a model fitted to full electron-phonon transport (PBEsol, on bands fitted to HSE06's) predicts that As3 Be2 P1 Si2 (space group C2, monoclinic) has a highest direction-averaged electron power factor (PF), modelled by a fit to full matrix elements of 25 μW/(cm K²).
a model fitted to full electron-phonon transport (PBEsol, on bands fitted to HSE06's) gives AgMg2AlTe4 (space group I-42m) a highest direction-averaged electron power factor (PF), modelled by a fit to full matrix elements of 6.1 μW/(cm K²).